Simulation summary

HSE06 ΔSCF predicts that an added Al atom (bonded to 3 N at 1.85 to 1.91 Å; 2.1 Å into the amorphous Si3N4 from the interface) at a Si dangling bond (backed by three N) with Al in place of the Si (charge -3; spin moment 1 μB; 2.1 Å into the amorphous Si3N4 from the interface) in a stack of SiO2 film on Si3N4 (remark: atoms' shifts narrowly missed their lab check; one small model of the interface; the mean of any spin-split line; includes a move of the unpaired electrons, which photoemission may not show) has a XPS binding energy of Al 2p from the valence-band edge of amorphous Si3N4, with single-line calibration to experiment of 69.76 eV.